Calculated properties

crystal, space group, case, functional, remark, ΔHf (EF = E_VBM + Eg/2) [eV]
MgSiO3, Pbca, "interstitial H, in the growth that favours it most", r2SCAN with HSE06 band edges, -, 1.40
LiTlNd₂Mo₄O₁₆, "C2/c, No. 15", "V_O center, 8f (0.23, 0.16, 0.87), growth conditions giving the lowest defect formation energy", r2SCAN with HSE06 band edges, -, 0.76
Cs₂Te₃, "Cmc2₁, No. 36", "Sb_Te center, under growth conditions most conducive to the defect, on the 4a site at (0, 0.28, 0.65)", r2SCAN+rVV10 with HSE06 band edges, -, 0.47
RbNa2BO3, Pmmn, "Ba on Rb's site, in the growth that favours it most", r2SCAN with HSE06 band edges, further charges may be stable, 0.07
CdZnTe₂, "Cm, No. 8", "Hᵢ center, under the most favorable growth conditions for the defect", r2SCAN+rVV10 with HSE06 band edges, -, 2.00
Ag₄P₂S₇, "C2/c, No. 15", "Sr_Ag center, 8f (0.04, 0.22, 0.05), growth conditions giving the lowest defect formation energy", r2SCAN with HSE06 band edges, -, 1.66
Mg₄ZnO₅, "C2/m, No. 12", "V_O center, most favourable growth environment for this defect, position 4i, (x, y, z) = (0.4, 0, 0.1)", r2SCAN with HSE06 band edges, further charges may be stable, 2.40
Cu3SbSe3, Pnma, "Co on Cu's site, site 4c at 0.21 0.25 0.05, in the growth that favours it most", r2SCAN with HSE06 band edges, -, 0.78
Te, "R3̄, No. 148", "O_Te center, under the most favorable growth conditions for the defect", r2SCAN+rVV10 with HSE06 band edges, further charges may be stable, 1.26
Ga₂GeSe, "I4̄2d, No. 122", "V_Ga center, under the most favorable growth conditions for the defect", r2SCAN with HSE06 band edges, -, 1.94
beta-Y₂Si₂O₇, -, "V_Si center, under the most favorable growth conditions for the defect", r2SCAN with HSE06 band edges, further charges may be stable, 6.03
zircon-type ScAsO₄, "I4₁/amd, No. 141", "Mg_Sc center, under the most favorable growth conditions for the defect", r2SCAN with HSE06 band edges, -, 0.53
MgCdZn₂Se₄, "I4̄2m, No. 121", "F_Se center, under the most favorable growth conditions for the defect", r2SCAN+rVV10 with HSE06 band edges, -, 1.65
HgBeTe₂, "I4̄2d, No. 122", "F_Te center, under the most favorable growth conditions for the defect", r2SCAN+rVV10 with HSE06 band edges, -, 1.73
Cd₄BeSe₅, "I4̄, No. 82", "Hᵢ center, under the most favorable growth conditions for the defect", r2SCAN+rVV10 with HSE06 band edges, -, 1.67
AgCuHgGeS₄, "I4̄, No. 82", "Ag_Hg center, under the most favorable growth conditions for the defect", r2SCAN with HSE06 band edges, -, 0.38
In₆TeO₁₂, "R3̄, No. 148", "Oᵢ center, under the most favorable growth conditions for the defect", r2SCAN with HSE06 band edges, -, 3.16
monoclinic Ga₂S₃, -, "Hᵢ center, under the most favorable growth conditions for the defect", r2SCAN with HSE06 band edges, -, 1.09
Sr3ScP3, P21/c, "interstitial P, in the growth that favours it most", r2SCAN+rVV10 with HSE06 band edges, further charges may be stable, 1.85
Zn3BeO4, Pmn21, "F on O's site, site 2a at 0 0.12 0.61, in the growth that favours it most", r2SCAN with HSE06 band edges, -, -0.51
AsS, "Pbcn, No. 60", "Br_S center, 8d site (0.13, 0.12, 0.45), growth conditions most favorable to the defect", r2SCAN+rVV10 with HSE06 band edges, -, 1.12
ScGeSbO6, P42nm, "As on Ge's site, in the growth that favours it most", r2SCAN with HSE06 band edges, -, 0.09
Au₂O(SeO₃)₂, "Pba2, No. 32", "Hᵢ center, in equilibrium with the host's decomposition products", r2SCAN+rVV10 with HSE06 band edges, -, 0.26
Ba₄SeS₃, "Cmmm, No. 65", "S_Se center, under the most favorable growth conditions for the defect", r2SCAN+rVV10 with HSE06 band edges, "Its formation energy is below zero at every Fermi level, so either the crystal takes up this defect in bulk, or a competing phase that would limit it isn't listed", -0.22